Task: estimate the DD-r2SCANH+SOC result for scheelite-type hafnium germanate.
Answer: calculated bandgap 7.20 eV

Task: estimate the MACE-MPA-0 (machine-learned potential) result for ScPtCuIn [F-43m].
Answer: lowest zone-center optical phonon frequency (negative if imaginary) 75.17 1/cm

Q: What does AM05 give for CsAuZnSe2 [Cmme] (+1.12% shear strain between [001] and [100])?
A: The strain energy E_s is 0.152 meV/atom and the shear component of the stress tensor is 0.143 GPa.

Task: estimate the MACE-MPA-0 (machine-learned potential) result for KAgZn3O4 [Cm].
Answer: lowest zone-center optical phonon frequency (negative if imaginary) 39.90 1/cm